SrIrZn (space group Imma, #74) by DFT-r2SCAN => average Bader volume of Sr 17.0 Å3, average Bader volume of Ir 25.1 Å3, average Bader volume of Zn 16.3 Å3
C3H4KN9O3 (space group P-1, #2) by r²SCAN+rVV10 shifted to the HSE06 gap => refractive index at 589 nm in a direction 30° from the b axis 1.65, principal refractive index at 589 nm (28° from a) 1.71, n at 589 nm along the indicatrix axis 29° from the crystallographic c axis 1.85